First-principles data

B3LYP-D4/C-PCM run on the aqueous cleavage of the Si-B bond of SiH2(OH)-BH3⁻ (a cluster model of boron-doped silicon) by acid hydrolysis with H3O⁺, 3 further explicit waters, etchant at 1 mol/L, direct path with no adduct (remark: this method missed its lab check; probably too high, as the hydronium must stay beside the bond) finished: increase in Gibbs energy at 25 °C across the pair of points setting the barrier in ωB97M-V = 58.7 kJ mol⁻¹
TASK on r2SCAN geometries run on In-doped Si (Fd-3m, 3.9×10²⁰ cm⁻³, 0.781 at.% substitutional In), periodic dopants in the neutral charge state, lattice vectors of the r2SCAN-relaxed undoped host, spin-orbit effects omitted (remark: the same calculation in HSE06 missed its lab check) finished: conductivity effective mass of the undoped host with the same number of holes in the rigid-band model = 0.313 m_e, unscreened plasma energy of the undoped host in the rigid-band approximation at the same hole concentration = 1.31 eV
hybrid DFT (HSE06) run on interstitial oxygen close to the interface between Al₂O₃ and GaN(0001), 5.4 Å into the GaN from interface 2, the N face, (000-1), of GaN against Al2O3, bonded to 4 Ga at charge +2, bonded to 2 Ga + 1 N at charge 0 (remark: one site in one model; includes a wider rearrangement of the stack; the defect moves or rebonds away from this site; this method missed its lab check; includes rebonding) finished: ε_vert(+1→+2) − E_VBM(GaN) = 0.35 eV, structural relaxation energy after vertical charging, q = +1 to q = +2 = 1.04 eV, mass-weighted atomic displacement on charge capture or emission, ΔQ (+2/+1) = 2.8 amu^½ Å
r2SCAN+rVV10 run on free-standing fluorite (Fm-3m) CeO₂(100) slab with 6 cation layers, with 1 adsorbed HCl per face in a 29 Å² surface unit cell (remark: not checked against measurements) finished: in-plane surface stress τ in the direction of the 5.43 Å cell vector (positive in tension) = -1.79 N/m, transverse surface stress (90° to the 5.43 Å cell axis, tensile > 0) = -1.36 N/m, shear surface stress abs(f_12) (axis 1 along the 5.43 Å lattice vector) = 0.00 N/m
DFT (r2SCAN) run on ruthenium oxide (No. 136), rutile type, tensile loading in the [100] direction, transverse and shear stresses relaxed (remark: run without spin, though a magnetic state lies lower at the highest stress) finished: lateral strain ε_lat normal to the plane containing the load axis and [010] at 1% longitudinal tensile strain = -0.1 %, lateral strain ε_lat normal to the plane containing the load axis and [010] at 2.5% longitudinal tensile strain = -0.2 %, lateral strain ε_lat normal to the plane containing the load axis and [010] at 5% longitudinal tensile strain = -0.4 %, lateral strain ε_lat normal to the plane containing the load axis and [010] at 7.5% longitudinal tensile strain = -0.6 %, lateral strain ε_lat normal to the plane containing the load axis and [010] at 10% longitudinal tensile strain = -0.8 %, lateral strain ε_lat normal to the plane containing the load axis and [010] at 12.5% longitudinal tensile strain = -1.0 %
DFT (r2SCAN) run on zinc-blende InP (F-43m), interstitial P, charge +1, Cs symmetry finished: average distance between the defect P atom and 2 neighboring P atoms (64-site supercell, single k-point) = 2.225 Å, net μ_spin = 0 μB
PBEsol on rescaled r2SCAN geometries run on hafnium disilicide (No. 63), freestanding (001) thin film (t = 0.55 nm), number of atomic layers: 3, T: 300 K, transport axis: [11̄0] (remark: not checked against measurements) finished: ballistic conductance per unit width = 4.14 G₀/nm, ballistic conductance per unit cross-sectional area = 0.591 ×10¹⁵ S/m², per-area ballistic conductance ratio (G/A)/(G/A)_bulk = 2.29, electrical conductivity normalized to the bulk value for the same constant relaxation time = 2.87
rev-vdW-DF2 run on gaseous Pt(cod)(Me)Br, from the crystal with space group P212121, 4 formula units per primitive cell finished: total dipole moment μ_tot = 6.20 D, harmonic frequency of the softest vibrational mode = 62 cm^-1, Pt-Br bond length (avg.) = 2.449 Å, Pt-C bond length (avg.) = 2.181 Å
HSE06 on r2SCAN+rVV10 geometries run on wurtzite GaN with Ca on 8.33% of the cation sites and Ti on 8.33% of the cation sites, (0001) film at +2% biaxial strain, one quasi-random Ga40Ca4Ti4N48 cell, lowest unconstrained path found for polarization reversal in 48 formula units (remark: not checked against measurements) finished: transition-state energy for polarization switching, relative to the initial polar state = 76.3 meV per formula unit
PBEsol (partly with r2SCAN force constants) + T-matrix run on cubic BAs (F-43m), vacancy on B's site, charge -3 (remark: not checked against measurements; from a small supercell, whose images affect the defect strongly; a lower structure may have been missed; this charge state may not be the stable one) finished: lowest frequency of resonant phonon scattering, identified from phase shifts, sharp or broad = 4.9 THz
HSE06 + one-dimensional multiphonon theory run on h-boron nitride, aluminum at the boron position, total spin moment of 0 μB in the 0 charge state and 1 μB in the -1 charge state (remark: one charge is never the lowest (negative U); one vibration describes it poorly; from an extrapolated curve; such values missed their lab check badly, and real capture can be far faster) finished: direct multiphonon electron capture cross-section at 300 K, charge state 0 = 1.3e-17 cm², direct multiphonon electron capture cross-section at 150 K, charge state 0 = 9.6e-21 cm², direct multiphonon electron capture cross-section at 450 K, charge state 0 = 1.5e-16 cm², electron capture coefficient C_n at 300 K by direct multiphonon capture, initial charge state 0 = 1.4e-10 cm³/s, local Arrhenius activation energy of the electron-capture cross-section σ_n at about 300 K, trap charge 0 before capture = 0.19 eV
PBEsol on HSE06 geometries run on monoclinic hafnium dioxide (No. 14), scandium–scandium defect pair (Sc_Hf–Sc_Hf), charge -1, spin 1/2, about C1 symmetry, nucleus: Sc with 7 O at 2.06 to 2.33 Å, part of the defect, 2.17 Å from the atom with the most spin (remark: transition-metal guests' couplings missed their lab check; this charge is never the stable one) finished: scandium-45 isotropic hyperfine constant = -9.41 MHz, axial anisotropic part b of the scandium-45 hyperfine tensor (A∥ = a + 2b) = -0.26 MHz
HSE06 on r2SCAN geometries run on amorphous gallium-zinc oxide (1:2 Ga:Zn), O atom (bonded to 4 Zn; 2.63 Å from the defect) at an O vacancy holding two H (charge 0; as two H on metals; the missing O was bonded to 1 Ga and 3 Zn; nearest metals Ga at 1.7 Å, Zn at 2.2 Å, Zn at 2.4 Å, Zn at 2.5 Å and Zn at 3.3 Å) (remark: such values missed their lab check; a learned potential made the glass; includes a lasting rearrangement of the glass) finished: ¹⁷O quadrupole coupling constant (C_Q) = -1.37 MHz
BEEF-vdW on rev-vdW-DF2 geometries run on hydroxylated monoclinic ZrO₂(1̄11) at a bridging-OH density of 4.5 nm⁻², ordered monolayer of the silanetriol C6H8O3Si (O-H* + R-Si(OH)3 → O-Si(OH)2R* + H2O, R = phenyl), 1-molecule cell, 2.25 molecules/nm² (remark: not checked against measurements; the silanes aren't cross-linked; protons moved, so the layer isn't quite the equation's product; includes a rearrangement of the surface) finished: SAM formation energy per molecule vs the unfunctionalized surface and gas-phase precursor (negative if exothermic) = -1.32 eV
r2SCAN+rVV10 run on Co_6 on NH-terminated TiN(111), NH filling every site of the next N layer, most stable structure located, not reacted with the substrate (remark: this method missed its lab check; the intact adatom is only metastable; rests on an intact structure that is metastable against reacting with the surface; an idealized termination) finished: energy gain per atom on clustering of isolated adatoms (positive if clustering is favorable) = -0.04 eV, detachment energy of one atom to an isolated adatom = -0.21 eV
rev-vdW-DF2 run on β-Si3N4(0001) with 6.0 NH2 and 6.0 NH per nm², band of the Si-N stretch of NH2 bonded to Hf and Si (4 modes per cell) at the reacting site after the step N-HfCl3* + NH3 → N-HfCl2(NH2)* + HCl (earlier: HfCl4 binds at N-H and loses Cl as HCl), 1.5 nm² cell (remark: not checked against measurements; the product may have lower forms; less sure, as it couples to atoms that were held) finished: infrared intensity per cell for polarization perpendicular to the surface = 67 km/mol